tetragonal CsRbAg2Cd2Se4 [P-4m2], 2:2 superlattice by MACE-MPA-0+D3(BJ) (machine-learned potential) -> formation energy -0.69 eV/atom
orthorhombic Cu5Pt5InPb [Pmm2], 2:2 superlattice by r2SCAN -> formation energy -0.10 eV/atom
monoclinic Ag2SnAsP [P2/c], 2:2 superlattice by SevenNet-0 (machine-learned potential) -> formation energy 0.07 eV/atom
hexagonal Y2Ag2SiGe [P-6m2], 1:1 superlattice by r2SCAN-L (remark: doubtful: it includes the strain energy of another functional's geometry) -> formation energy -0.54 eV/atom
pyrite-type palladium diselenide by LDA (remark: doubtful: it includes the strain energy of another functional's geometry) -> formation energy -0.30 eV/atom
tetragonal PdCu4Au2 [P-4m2] by PET-MAD-S 1.6 (machine-learned potential) -> formation energy 0.03 eV/atom
hexagonal titanium(II) oxide (TiO) [P-62m] by LDA (remark: doubtful: it includes the strain energy of another functional's geometry) -> formation energy -3.17 eV/atom; vs lab value: TiO (cubic, Fm-3m): formation enthalpy = -519.7 kJ/mol (298 K)
tetragonal MnPd4Cu3 [P4/mmm] by PBEsol -> formation energy -0.15 eV/atom